According to PBEsol, Ba3SrI4Br4 [No. 6] has a hole effective mass (harmonic mean over directions) of 0.776 m_e, a Voigt–Reuss–Hill shear modulus of 13.37 GPa, a polycrystalline Young's modulus (Hill) of 34.89 GPa, a max. Γ phonon freq. (computed cell) of 127.3 cm⁻¹, an energy of mixing ΔE_mix (reference states: BaIBr and SrIBr, both in space group Pnma) of 3.059 meV per atom and a Poisson's ratio ν_H in the Hill approximation of 0.304.